formula & symmetry & case & method & average Mössbauer isomer shift (IS) referenced to iridium metal [mm/s] \\
\hline
Mg$_{4}$Ir$_{2}$AlSi & P$\bar{6}$m2 & 193Ir Mössbauer resonance & DFT (r2SCAN) & 0.82 \\